[HSEsol] Al8Ga3InY4 (space group I4/mmm): DOS near EF (about ±0.4 eV) = 0.283 states/eV per atom, YGaAl2–YInAl2 mixing energy (P4/mmm endmembers as reference) = 3.030 meV per atom
[r2SCAN] Hf9TiN4 (space group P1), far pair: DOS near EF (about ±0.4 eV) = 0.529 states/eV per atom, pair association energy (negative favors association) = -0.026 eV
[HSE12+SOC] Zr2TaSiC4 (space group P3m1), P substituting for Si, 1 in 4: DOS near EF (about ±0.4 eV) = 0.260 states/eV per atom
[TASK] Ca2Ir4Ga3Sn (space group P-4m2), neutral Sn-on-Ir antisite (site 2 of 3), 30-atom cell: DOS near EF (about ±0.4 eV) = 0.374 states/eV per atom
[rev-vdW-DF2] NbTa3S8 (space group Imm2): DOS near EF (about ±0.4 eV) = 0.656 states/eV per atom, TaS2–NbS2 mixing energy (P63/mmc endmembers as reference) = -0.868 meV per atom
[rMGGAC] Ca3SrBa4 (space group P4/mmm), Zr replacing Sr (Zr_Sr), 1 in 4: DOS near EF (about ±0.4 eV) = 1.579 states/eV per atom
[PBEsol] GaAl11Cu6Ir6 (space group Cm), far pair: DOS near EF (about ±0.4 eV) = 0.100 states/eV per atom
[r2SCAN] Cu4Sc3Ge4 (space group C2/m), Mn replacing Sc (Mn_Sc) (6-fold site), 1 in 9: DOS near EF (about ±0.4 eV) = 0.251 states/eV per atom, spin polarization near EF = 6.18 %, total spin moment per cell = 3.816 μB, highest spin moment of any atom = 4.205 μB
[rVV10] Sn3VS6Se2 (space group P2/m), Pb replacing Sn (Pb_Sn) (site 2 of 3), 1 in 6: DOS near EF (about ±0.4 eV) = 0.412 states/eV per atom, spin polarization near EF = 31.46 %, total spin moment per cell = 1.136 μB, highest spin moment of any atom = 0.648 μB
[vdW-DF3-opt1] D022 Al3Ta, Re replacing Al (Re_Al) (site 1 of 2), 1 in 27: DOS near EF (about ±0.4 eV) = 0.317 states/eV per atom
[r2SCAN] Y3GeC (100) surface (space group Cmcm), 5.5 Å film: DOS near EF (about ±0.4 eV) = 0.636 states/eV per atom
[r2SCAN] Al7Ag4Ca3 (space group P-1): DOS near EF (about ±0.4 eV) = 0.355 states/eV per atom